DFT results

According to PBEsol, Y6Ga2O in Fm-3m has an electronic density of states near the Fermi level (within about 0.2 eV) of 0.790 states/eV per atom, an arithmetic mean of the Voigt and Reuss shear moduli of 37.28 GPa, an isotropic Young's modulus in the Voigt–Reuss–Hill (VRH) scheme of 94.56 GPa, a C11 of 114.7 GPa, a C12 of 44.70 GPa and a C44 of 38.89 GPa.

According to DD-RSH-CAM, tetragonal silicon dioxide in No. 141 (+1% uniaxial strain along [100], other dimensions held) has a calculated VBM–CBM gap of 11.79 eV. In the lab, unstrained SiO2 (phase not stated) shows a band gap of 9.0 eV (indirect).